Calculated properties

Compound & Symmetry & Case & Method & Remark & m$_{e}$* [m_e] \\
\hline
InGa$_{5}$Te$_{6}$ & Cm & - & PBE+D3(BJ) & - & 0.15 \\
CdAlGaS$_{4}$ & C2 & - & r²SCAN & - & 0.26 \\
2H-WTe2 & P63/mmc & sheet, 2 layers & rev-vdW-DF2 & doubtful & 0.46 \\
Sc$_{2}$InGaO$_{6}$ & R3 & - & r²SCAN & - & 0.44 \\